Simulation summary

r²SCAN run on BiSc2Te [R-3m, no. 166] finished: average volume per atom = 26.4 Å^3/atom
r²SCAN run on RuPb2 [P4/mmm] finished: average volume per atom = 24.2 Å^3/atom
r²SCAN run on Ga5IrSc3 [P-62m, no. 189] finished: average volume per atom = 17.4 Å^3/atom
MACE-MPA-0 (machine-learned potential) run on Cd6Te5Se [I222, no. 23] finished: average volume per atom = 31.3 Å^3/atom
PET-OMat-S (machine-learned potential) run on CeCd3 [I4/mmm] finished: average volume per atom = 24.8 Å^3/atom
PET-MAD-S 1.6 (machine-learned potential) run on Al2GaB2P4N [Imm2, no. 44] finished: average volume per atom = 14.7 Å^3/atom
r2SCAN+D3(BJ) run on AgOF [C2/m, no. 12] finished: average volume per atom = 14.1 Å^3/atom
LDA run on Ga3Pt2FeU3 [P-6, no. 174] finished: average volume per atom = 17.2 Å^3/atom